PBEsol predicts that the Co_Al⁰ defect (site 1 of 3) in intermetallic NbCo₄Al₅ [P4/mmm, #123] (40-site supercell, all Δμ = 0 relative to the elemental phases) has a defect formation energy of 2.0 eV.

LDA gives MgC₅P₂H₁₆O₉Cl₂ [P1̄, #2] a calculated widest gap near the Fermi level of 4.606 eV and a calculated gap between filled and empty levels of 4.606 eV.

rVV10 predicts that a two-dimensional structure of Ga1 Ge1 Sb1 Se1 [P3m1, #156] (1 ML) has a calculated smallest direct gap of 0.567 eV.

r2SCAN gives the Vac_B⁰ defect in a sheet of B2 O9 S2 (52-site supercell, all Δμ = 0 relative to the elemental phases) (remark: doubtful: it includes the strain energy of another functional's geometry) a defect formation energy of 10.9 eV.

HSE06 predicts that intermetallic NbCo₆Al₅ [Cmmm, #65] has a calculated band gap of 0.0 eV.

r2SCAN gives the Zn_Pt defect in intermetallic Pt₂CuAl [P4/mmm, #123] (1/16 substitution) a lattice constant a of 3.938 Å, a lattice constant c of 3.546 Å, a mean distance from the doped site to its 12 nearest neighbours of 2.690 Å and a change in volume per atom of -0.036 %.

rev-vdW-DF2 gives Pd8InGa2 [Immm] a density of states within about 0.4 eV of the Fermi level of 0.446 states/eV per atom.

r2SCAN+D3(BJ) predicts that a two-dimensional structure of Mo1 Se2 Te2 W1 [C2/m, #12] (number of layers: 2) has a cleavage energy of 0.5 J/m2.

optPBE-vdW predicts that Ga4 In1 N1 P3 Sb1 [Cm, #8] (remark: doubtful: it includes the strain energy of another functional's geometry) has an energy of formation of -0.2 eV/atom.

HISS gives a two-dimensional structure of Pt2 S2 Se4 Ta1 [Cm, #8] (1 ML) a calculated band gap of 0.0 eV.

vdW-DF-cx predicts that Ge3 Si1 Sn1 [Cm, #8] has a density of states within about 0.4 eV of the Fermi level of 0.056 states/eV per atom.

HSE06+D3 predicts that F3 I3 Ti2 [Amm2, #38] (remark: doubtful: it relaxed to a cell whose proportions differ from the given one's by over 8%) has a volume of 30 Å³/atom.

r2SCAN gives V2WPd12 [I4/m] a density of states within about 0.4 eV of the Fermi level of 0.844 states/eV per atom and an energy of mixing from VPd4 and WPd4 in the I4/m structure of -0.954 meV/atom.

GAM predicts that the (100) face of vanadium niobium oxide VNbO₄ [Cmm2, #35] (6.6 Å thick film) has an ionization energy of 4.9 eV.

PET-OMat-S (machine-learned potential) predicts that the Hf_Zr⁰ defect (site 1 of 2) in C3 Hf3 N2 Zr2 [P1, #1] (30-site supercell, all Δμ = 0 relative to the elemental phases) has a defect formation energy of -0.1 eV.

r2SCAN predicts that the Zr_Y defect in H1 O1 S1 Y1 [P2₁/m, #11] (1/8 substitution) has a net spin moment of the cell of 1 μB and a largest spin moment on one atom of 0.451 μB.

vdW-DF3-opt2 gives an intermetallic Ag₈Cu(100) slab [C2/m, #12] (8.7 Å thick film) a work function of 4.7 eV.

PET-OMat-S (machine-learned potential) predicts that the Vac_Cl⁰ defect (site 2 of 2) in Br1 Cl2 I1 Mn2 [Cm, #8] (24-site supercell, all Δμ = 0 relative to the elemental phases) (remark: doubtful: it includes the strain energy of another functional's geometry) has a defect formation energy of 3.2 eV.

PBEsol predicts that Sc6GeTe4S [C2/m] has an energy of formation of -1.3 eV/atom.

r2SCAN predicts that intermetallic TiMnAl₂ [P4/mmm, #123] has a density of states within about 0.4 eV of the Fermi level of 0.597 states/eV per atom, a spin polarisation near the Fermi level of -20.56 % and a largest spin moment on one atom of 3.239 μB.

PBEsol+DMFT gives the (110) surface of MnCoGa [I4mm] (6.3 Å film) a largest lasting moment of a d shell in the paramagnet of 3.467 μB and a largest instantaneous moment of a d shell of 3.636 μB.

HISS+SOC gives the (110) surface of Cs2GeBr6 [Fm-3m] (15.1 Å film) a calculated smallest direct gap of 2.565 eV.

PBEsol predicts that half-Heusler TiRhSb has an elastic constant C44 of 64.97 GPa, a Poisson's ratio (Hill average) of 0.330, a longitudinal speed of sound in a polycrystal of 5.415 km/s, a transverse speed of sound in a polycrystal of 2.730 km/s and an elastic Debye temperature of 343.9 K.

HSE06 gives an Al1 C1 N1 Si1(112̄0) slab [P3m1, #156] (6.2 Å thick film) a calculated smallest direct gap of 3.443 eV.

r2SCAN gives an Ag2 Cu1 Sb1 Te4(100) slab [I4̄2m, #121] (12.4 Å thick film) a work function of 5.0 eV.

r2SCAN predicts that intermetallic FeCoPd₄Ni₁₀ [C2/m, #12] has a mean distance from Co to its 12 nearest neighbours of 2.470 Å and a mean distance from Fe to its 12 nearest neighbours of 2.477 Å.

HSE06 predicts that the Hf_Ti defect in intermetallic Ti₂Co₃Ni [R3̄m, #166] (1/8 substitution) has a spin polarisation near the Fermi level of -19.84 %, a net spin moment of the cell of 9.579 μB and a largest spin moment on one atom of 1.910 μB.

PBEsol gives Ba4 Ge1 O8 Si1 [Pm, #6] an energy of mixing from Ba2SiO4 and Ba2GeO4 in the P21/m structure of 3.208 meV/atom.

HSE06 predicts that the (112̄0) face of lanthanum cobalt nickel oxide La₂CoNiO₆ [R3̄, #148] (5.4 Å thick film) (remark: doubtful) has an ionization energy of 6.5 eV.

HSE06 gives the Mo_W defect (next to 7 Ta and 7 W) in intermetallic Ta₇W₅ [Cmmm, #65] (1/10 substitution) a density of states within about 0.4 eV of the Fermi level of 0.680 states/eV per atom.

PBEsol gives the (101) surface of U3Si [I4/mcm] (9.7 Å film) a density of states within about 0.2 eV of the Fermi level of 2.601 states/eV per atom.

PBEsol predicts that the Vac_Ag⁰ defect (13-fold site) in intermetallic TiAg₂Cu₃Al₄ [Cm, #8] (30-site supercell, all Δμ = 0 relative to the elemental phases) has a defect formation energy of 0.6 eV.